Calculated properties

LaCl3(10-10), ligand transfer Cl* + Sn(acac)2 → acac* + SnCl(acac), which hands acac to a top La atom (originally bonded to 8 Cl), 1.96 nm² supercell
functional: transition-state theory on ωB97M-V//r²SCAN+rVV10
remark: r2SCAN+rVV10 missed its lab check on barriers; the products lie above the transition state
common logarithm of the elementary-step rate constant in s⁻¹ at 150 °C, referenced to an intermediate: 8.9
common logarithm of the elementary-step rate constant in s⁻¹ at 250 °C, referenced to an intermediate: 9.6
common logarithm of the elementary-step rate constant in s⁻¹ at 350 °C, referenced to an intermediate: 10.1

O monovacancy next to 2 Al substituted for 2 Hf near the interface of amorphous InGaZnO4 capped with amorphous HfO2, within non-crystalline HfO2, 0.0 Å from interface no. 1
functional: HSE06 hybrid DFT
remark: one site in one model; includes a wider rearrangement of the stack; a lower structure may be missing; a hybrid's energy for a metal is a doubtful reference; not checked against measurements
passivation reaction energy (negative if exothermic) exchanging atoms with fcc Al and hcp Hf (Fermi level at mid-gap of amorphous InGaZnO4): 7.11 eV

an N vacancy with added 2 H near the interface of Al2O3 on GaN(0001), 6.2 Å into the GaN from interface 2, the N face, (000-1), of GaN against Al2O3
functional: HISS
remark: one site in one model; the passivant doesn't stay bonded at the defect; not checked against measurements
E_bind(2 H) referenced to free atoms, positive for binding, q = +3 for both initial and final states: 5.20 eV
energy to remove 2 H atoms to the free-atom limit, Fermi level at the top of the GaN valence band: 5.20 eV

amorphous indium gallium zinc oxide with an atomic ratio of In:Ga:Zn = 5:1:3, O atom (bonded to 1 In and 3 Zn at 1.97 to 2.24 Å), pristine structure from quench run 5
functional: r²SCAN with semicore states
remark: such values missed their lab check; a learned potential made the glass
C_Q (e²qQ/h) of ¹⁷O: 2.77 MHz

[Cu(HO2)(H2O2)(O2)(H2O)] in aqueous solution, square planar, triplet, ligand bound by 2 O and 1 OH, protonated at O ×2 and coordinated O; ligand, in any protonation state: peroxide
functional: ωB97M-V/SMD//B3LYP-D4 with no outer waters
remark: a ligand is largely a radical, so the oxidation state is only formal
spin population ρs(Cu): 0.59

sp²-bonded amorphous BN, reaction B-N + H2S → B-SH + H-N of one molecule with one B-N bond, for one 1.51 Å B–N linkage taken as typical, its attacked B having 3 bonds to N and its outgoing N bridging 3 B at 102° and 125° to the linkage, computed at the transition state
functional: r²SCAN+rVV10
remark: the glass is a bond-switching model; the highest of 3 saddles; a higher saddle may lie on the way
net Bader charge of the boron atom under attack: 2.05 e
partial charge (Bader) on the leaving N: -1.91 e
AIM charge on the sulfur atom from the reactant molecule: -0.49 e
AIM charge on the hydrogen atom being transferred: 0.43 e

AB-type thermal ALD of W on the W(110) surface with A = WBr5 and B = AlH3(N(CH3)3), doses: 10 Pa for 2 s then 100 Pa for 10 s, with 5 s purges
functional: a mean-field microkinetic model on RPBE//rev-vdW-DF2 (worse than guessing on published processes)
remark: this model missed its lab check; saturation is unsure, as dense layers rebuild the surface; no growth of W; that may be false, as this functional puts deposition too far uphill; the co-reactant alone keeps depositing its own metal
net W GPC at 100 °C: 0.021 atoms/nm²

dissociation of MoOBr* into MoBr* and O* on Si-terminated hexagonal MoSi2(10-11)
functional: RPBE//rev-vdW-DF2
activation barrier relative to the adsorbed reactant: 0.15 eV

one CH4 molecule on free-standing nanoporous graphene (one C6 ring removed, 6 edge atoms each passivated by one H), at the transition state for permeation
functional: r²SCAN+rVV10
pore dilation (average lateral displacement of the closest sheet atoms away from the guest species): 0.15 Å

F-covered Rh(100) at a coverage of 10.5 F atoms/nm², starting from the clean surface, reaction HF(g) → F(surface) + 1/2 H2(g), 1.15 nm² supercell
functional: RPBE//r²SCAN+rVV10
remark: r2SCAN+rVV10 missed its lab check
cumulative average reaction energy up to this coverage, starting from zero: 0.44 eV

monoclinic hafnium(IV) oxide, Lu_Hf-Ti_Hf pair, charge +2, spin 3/2, about C1 symmetry, nucleus: O with 2 Hf at 2.12 to 2.23 Å and 1 Lu at 2.29 Å, 5.08 Å from the atom with the most spin
functional: HSE06 hybrid DFT
p-orbital spin population in the atom's PAW sphere: 0.644 electrons

GaN (P63mc), ordered alloy with B on 1 of 8 Ga sites, wurtzite structure, neutral Ga7BN8 cell of symmetry P3m1, in tension along [0001], other stresses relaxed
functional: r2SCAN meta-GGA
volumetric strain at a tensile strain of 1%: 0.6 %
volumetric strain at a tensile strain of 2.5%: 1.6 %
volumetric strain at a tensile strain of 5%: 3.3 %
volumetric strain at a tensile strain of 6.2%: 4.2 %
volumetric strain at a tensile strain of 7.5%: 5.1 %
volumetric strain at a tensile strain of 8.1%: 5.6 %

amorphous Si4O5N2, reaction Si-O + H2 → Si-H + H-O of one molecule with one Si-O bond, at one 1.65 Å bond picked as typical, with the attacked Si bonded to 2 O and 2 N, and the leaving O to 2 Si at an angle of 139° to the bond
functional: r²SCAN+rVV10
remark: this method missed its lab check on reaction energies; a learned potential made the glass
reaction energy ΔE referenced to the isolated molecule and the bare glass, negative if favorable: 2.01 eV

MgSe8Zn7 (F-43m), Ir_Zn, ordered alloy, 4b site with 4 Se nearest neighbors at an average distance of 2.47 Å, chemical potentials set to those of the pure elements
functional: r²SCAN with HSE06 band edges
remark: not checked against measurements
defect formation energy at mid-gap: 3.55 eV
thermodynamically stable charge state at EF = E_VBM + Eg/2: 0.00 e

Ir(111), with a quarter layer of O in fcc hollows (2×2), band of the C-H stretch of CH bonded to two C and Ru (the lower in wavenumber of 2 such; one mode per cell) at the reacting site after the step Ru(EtCp)2 → C14H17Ru* + H* (Ru(EtCp)2 dissociates at a C-H bond of an ethyl's CH3), 1.0 nm² cell
functional: r²SCAN+rVV10
remark: the product may have lower forms
average length of the stretching bonds: 1.084 Å
bond-parallel Cartesian force constant k∥ between the two bonded atoms: 32.3 eV/Å²

OH-terminated α-cristobalite SiO2(101) with 4.9 OH nm⁻² as single silanols, reaction O-Ge(OEt)3* + H2O → O-Ge(OH)(OEt)2* + EtOH (co-reactant's ligand exchange; following O-H* + Ge(OEt)4 → O-Ge(OEt)3* + EtOH; the grafted Ge is bonded to one O of the surface), cell area 1.63 nm²
functional: HSE06-D3(BJ)//r²SCAN+rVV10
lowest unoccupied orbital energy of the slab on the vacuum scale after the step, once any gaseous product has left: -1.35 eV

decomposition of adsorbed Ru(acac)3 to adsorbed Ru(acac)2 and adsorbed acetylacetonate on the ruthenium (0001) surface precovered with 5.0 oxygen atoms per square nanometer, 1.59 nm² cell, acac: acetylacetonate
functional: harmonic transition-state theory on optB88-vdW//rev-vdW-DF2
remark: the same calculation in rev-vdW-DF2 missed its lab check on clean surfaces' barriers; the barrier may be far too high, as the path may not begin at the reactant's lowest pose; DFT didn't follow the whole path; may be too fast, as any rise to the separated fragments isn't counted
200 °C forward rate constant, log10(k/s⁻¹): 1.6
300 °C forward rate constant, log10(k/s⁻¹): 3.5
400 °C forward rate constant, log10(k/s⁻¹): 4.8

aqueous-phase reaction of HF with SiF3-Si(OH)3 (Si cluster model) that breaks the Si-Si bond, associative pathway, 3 additional explicit waters, etchant concentration 1 mol/L
functional: ωB97M-V/SMD//B3LYP-D4
remark: this method missed its lab check; in ωB97M-V/SMD it lies below a neighboring minimum, so is no barrier from that side
relative Gibbs energy of the third transition state (hydrogen transfer, 25 °C, separated reactants = 0): 58.2 kJ mol⁻¹

aqueous cleavage of the Si-Si bond of SiF3-SiH2BH3⁻ (a cluster model of boron-doped silicon) by OH⁻, associative pathway, 3 additional explicit waters, etchant concentration 1 mol/L
functional: DLPNO-CCSD(T)/CBS//B3LYP-D4 plus ωB97M-V/SMD solvation
remark: this method missed its lab check; no saddle was found, so a constrained structure stands in for it; continuum solvation is poor at so high a charge
ΔG‡(TS1) vs. separated reactants (Si–O formation + H transfer, 25 °C): 41.2 kJ mol⁻¹

NiAl (Pm-3m), Re on Al's site, rich limits set by the pure elements or spontaneous vacancies, ignoring other compounds
functional: RPBE on r²SCAN geometries
remark: not checked against measurements
solution energy of Re under Ni-rich conditions, relative to bulk Re: 1.27 eV
solution energy of Re under Al-rich conditions, relative to bulk Re: 2.31 eV

rhodium aluminide (RhAl) (Pm-3m), vacancy-assisted Li migration, on the Al sublattice, in a pair with one Al vacancy
functional: PBEsol on r²SCAN geometries
remark: not checked against measurements; may not be converged with the cell's size
solute–vacancy binding energy (positive = attractive): -0.19 eV

indium gallium zinc oxide (InGaZnO4) (P2/m), N_O-H_i pair, cations ordered, O site, first shell of 2 Ga + 2 Zn with mean distance 2.03 Å, m_tot = 1 μB at q = +1 and 0 μB at q = 0, metastable (not lowest-energy) state at q = 0
functional: HISS + one-dimensional multiphonon theory with HSE06 coupling
remark: one charge is never the lowest (negative U); the pair isn't bound at some charges; depends on where the coupling is taken; such values missed their lab check badly, and real capture can be far faster
direct multiphonon-emission cross section for conduction-band electron capture at 300 K, q = +1: 4e-15 cm²
direct nonradiative multiphonon hole capture cross section at T = 300 K, initial charge state 0: 4.2e-16 cm²

Zn on Hf's site near the interface of amorphous HfO2 on amorphous In3GaZn2O8, 1.7 Å into the amorphous HfO2 from interface 2, at a site bonded to 6 O
functional: HSE06 hybrid DFT
remark: one site in one model; involves a charge at which the stack's own anions bond to each other; not converged with the cell's size; this method missed its lab check
effective Hubbard correlation energy U of the defect at charge +1: -0.94 eV
effective Hubbard correlation energy U of the defect at charge -1: -0.61 eV

the reaction C2H4* → CH2CH* + H* on Si-terminated HfSi(210) (axes b < c < a)
functional: rev-vdW-DF2
remark: not checked against measurements
reaction energy with each species adsorbed separately: -0.14 eV